According to HSE06 on r2SCAN geometries, an O atom (bonded to 1 In, 1 Ga and 1 Zn at 1.84 to 2.14 Å) in amorphous InGaZnO<sub>4</sub> quenched at 270 K/ps (undefected host, quenched structure no. 4) (remark: such values missed their lab check; a learned potential made the glass) has a ¹⁷O NMR quadrupolar coupling parameter C_Q of 4.30 MHz.